{"compound": "LiCuSn", "space_group": "P63/mmc", "system": "wavelength: 250, thickness: 10", "method": "PBEsol", "smallest eigenvalue of the plasma frequency tensor [eV]": 5.79, "intermediate principal plasma energy normalized to the largest": 0.76, "optical reflectance for 250 nm light [%]": 55, "LSPR quality factor −ε′/ε″ (λ = 250 nm)": 0.75, "L* colour parameter": 87, "CIELAB a*": 1}
{"compound": "delafossite AgCrO2", "method": "r²SCAN+U+rVV10", "conduction-band density of states effective mass [m_e]": 1.10, "minimum CB to CB+1 separation ΔE_min around the CBM [eV]": 0.63, "smallest principal value of the conduction-band effective mass tensor [m_e]": 0.41, "heaviest principal electron mass [m_e]": 1.95, "vertical energy gap from the conduction band edge to the next band up [eV]": 1.06, "hole DOS mass [m_e]": 2.65}